First-principles data

r²SCAN predicts that Al3Cr(213) surface (No. 139) has a surface energy γ of 1.6 J/m^2.

GGA-PBEsol predicts that V5Ti(111) surface (No. 12) has a surface energy γ of 2.7 J/m^2.

r²SCAN predicts that the (111) surface of Ho4PdGa12 (Im-3m) has a surface energy γ of 1.2 J/m^2.

r²SCAN gives the (21-30) surface of Ba3Cr2MoO9 (P63/mmc) a surface energy γ of 1.2 J/m^2.

r²SCAN predicts that the (110) surface of Th2NiZnGe2 (Pmm2) has a surface energy γ of 1.4 J/m^2.

r²SCAN gives the (11-1) surface of Ag3P11 (Cm) (remark: may be polar) a surface energy γ of 0.5 J/m^2.

r²SCAN gives BeCaO2(01-12) surface (No. 152) a surface energy γ of 1.4 J/m^2.

r²SCAN gives Os2ThGe2(105) surface (No. 139) a surface energy γ of 1.5 J/m^2.